PET-OMat-S (machine-learned potential) gives magnesium germanium phosphide (space group No. 115) (uniaxially strained by -0.5% along [100]) a lowest optical phonon at the zone centre (negative if imaginary) of 102.4 cm⁻¹.

Experiment gives unstrained BaAl2O4 (P63) a refractive index of 1.683 (at 589 nm). GGA-PBEsol gives paraelectric barium aluminate (sheared by +3.6% between the [1-100] and [0001] axes) a lowest optical phonon at the zone centre (negative if imaginary) of 39.85 cm⁻¹, a mean electronic relative permittivity of 3.070 and a long-wavelength refractive index (mean over directions) of 1.752.

r²SCAN predicts that CdCu2GeTeSe3 (space group Cm) has a lowest optical phonon at the zone centre (negative if imaginary) of 45.90 cm⁻¹.

PET-MAD-S 1.6 (machine-learned potential) gives CaMg4Sn2SrZn2 (space group No. 38) a lowest optical phonon at the zone centre (negative if imaginary) of 69.85 cm⁻¹.